DFT results

| Formula | Space group | System | Functional | Result |
|---|---|---|---|---|
| Ti3WAl4 | C2/m | - | r²SCAN | density of states within about 0.2 eV of the Fermi energy 0.656 states/eV per atom |
| Y2ZrP3 | I4/mmm, #139 | +0.5% biaxial strain parallel to (001) | HSE | density of states within about 0.2 eV of the Fermi energy 0.230 states/eV per atom; E_strain 0.870 meV per atom; half-trace of the in-plane stress tensor (compression negative) 1.354 GPa |
| Mo4MgGeC2 | P-6m2, #187 | - | r²SCAN | density of states within about 0.2 eV of the Fermi energy 0.473 states/eV per atom |
| BaPdCdGa | R3m, #160 | - | LDA | density of states within about 0.2 eV of the Fermi energy 0.620 states/eV per atom; ⟨vF⟩ 4.843 10⁵ m/s |
| TiRh2Ga | I4/mmm | - | HISS | density of states within about 0.2 eV of the Fermi energy 0.206 states/eV per atom; ⟨vF⟩ 8.025 10⁵ m/s |
| TiSe2 | P4_2/mnm, #136 | - | LDA+U | density of states within about 0.2 eV of the Fermi energy 0.134 states/eV per atom |
| MgYCu2Si2 | P-3m1, #164 | keeping the MgYPt2Si2 lattice | GGA-PBEsol | density of states within about 0.2 eV of the Fermi energy 0.343 states/eV per atom; Drude ħω_p (rms average over x, y and z) 4.781 eV; ωp (basal plane) 4.470 eV; Drude plasma frequency for light polarized along c 5.348 eV; mean ρ0 × λ over crystal directions 14.74 10⁻¹⁶ Ω m²; in-plane ρ0 × λ (⊥ c) 17.07 10⁻¹⁶ Ω m² |
| NbCoGa2 | P4/mmm, #123 | -1% strain applied along the [100] axis | GGA-PBEsol | density of states within about 0.2 eV of the Fermi energy 0.528 states/eV per atom; ⟨vF⟩ 3.963 10⁵ m/s; spin polarisation of the electronic states near the Fermi level 17.82 %; highest spin moment of any atom 0.338 μB; E_strain 0.757 meV per atom; tension-positive uniaxial stress -1.704 GPa |